With rev-vdW-DF2, we obtain for IrNb$_{5}$ (C2/m) (remark: doubtful: it includes the strain energy of another functional's geometry) a heat of formation of -0.27 eV atom⁻¹.
Calculations on BaGe$_{3}$Te$_{4}$ (Pm) (+1.5% (100) biaxial strain) with B3LYP yield a calculated electronic band gap of 1.43 eV.
With DFT (r2SCAN), we obtain for MoNb$_{2}$Si$_{2}$ (P4/mbm) a density of electronic states g(E) within roughly 0.2 eV on either side of the Fermi level of 0.555 states/eV per atom.
Calculations on CoAsO$_{4}$ (Pnc2) with DFT (r2SCAN) yield an electron effective mass m* of 1.22 m₀.
With DFT (r2SCAN), we obtain for MnLu$_{6}$As$_{2}$ (P-62m) a net magnetic moment μ of 0.11 μ_B/atom.
Calculations on KSbF6 (R-3) (on the lattice of KUF6) with HISS (remark: without LO-TO splitting) yield a highest-frequency Γ mode without LO–TO splitting of 667 cm^-1.
With rVV10, we obtain for C$_{16}$H$_{14}$IN$_{3}$S$_{2}$ (P1) (under 6 GPa pressure) an electron effective mass m* of 2.21 m₀.
Calculations on Ag2BiAsSe4 (Imma) (at 2 GPa) with DFT (r2SCAN) yield a maximum distance from Ag to its first-shell neighbors of 2.897 Å and a change in cell volume of -2.791 %.
Calculations on Ga (R-3m) with r2SCAN+SOC (remark: doubtful) yield an average Fermi velocity of 13.52 10⁵ m/s.
With PBEsol+SOC, we obtain for Al$_{5}$Cu$_{2}$Ni$_{2}$Ru (P4mm) a density of electronic states g(E) within roughly 0.2 eV on either side of the Fermi level of 0.281 states/eV per atom.
Calculations on Cd$_{6}$S$_{5}$Te (R3) (uniaxially strained by -0.5% along [1-100]) with hybrid DFT (HSE06) yield a mean atomic volume of 27.0 Å³/atom.
With rev-vdW-DF2, we obtain for WSeTe (P-1) (ordered P-1 structure) a calculated electronic band gap of 0.00 eV.